Calculated properties

tristrontium dibismuthide (R-3) (at a temperature of 600 K) was studied in r2SCAN+rVV10, where its phonon frequency below which 50% of the heat is carried for a grain size of 100 nm equals 30 1/cm and its phonon frequency below which 90% of the heat is carried for a grain size of 100 nm equals 74 1/cm.
Within r2SCAN+rVV10, Ni<sub>2</sub>P<sub>2</sub>Se<sub>3</sub>S<sub>3</sub> (P1) (at a temperature of 600 K) is found to have a phonon frequency below which 50% of the heat is carried for a grain size of 100 nm of 53 1/cm and a phonon frequency below which 90% of the heat is carried for a grain size of 100 nm of 84 1/cm.
Within r2SCAN+rVV10, SiNF (Pmn2<sub>1</sub>) (at a temperature of 300 K) is found to have a phonon frequency below which 50% of the heat is carried for a grain size of 100 nm of 340 1/cm and a phonon frequency below which 90% of the heat is carried for a grain size of 100 nm of 558 1/cm.
Within r2SCAN+rVV10, CmTeCl (P4/nmm) (at a temperature of 600 K) is found to have a phonon frequency below which 50% of the heat is carried for a grain size of 100 nm of 67 1/cm and a phonon frequency below which 90% of the heat is carried for a grain size of 100 nm of 206 1/cm.
CsNaSe (P4/nmm) (at a temperature of 300 K) was studied in r2SCAN+rVV10, where its phonon frequency below which 50% of the heat is carried for a grain size of 100 nm equals 39 1/cm and its phonon frequency below which 90% of the heat is carried for a grain size of 100 nm equals 162 1/cm.
Within r2SCAN meta-GGA, Mg2GaCr3S8 (R-3m) (at 600 K) is found to have a phonon frequency below which 50% of the heat is carried for a grain size of 100 nm of 71 1/cm and a phonon frequency below which 90% of the heat is carried for a grain size of 100 nm of 212 1/cm.
Within r2SCAN meta-GGA, Sr<sub>7</sub>CaPd<sub>2</sub>O<sub>12</sub> (R32) (at a temperature of 300 K) is found to have a phonon frequency below which 50% of the heat is carried for a grain size of 100 nm of 76 1/cm and a phonon frequency below which 90% of the heat is carried for a grain size of 100 nm of 186 1/cm.
Within r2SCAN meta-GGA, Sm<sub>3</sub>AgSiS<sub>7</sub> (P6<sub>3</sub>) (at a temperature of 300 K) is found to have a phonon frequency below which 50% of the heat is carried for a grain size of 100 nm of 51 1/cm and a phonon frequency below which 90% of the heat is carried for a grain size of 100 nm of 105 1/cm.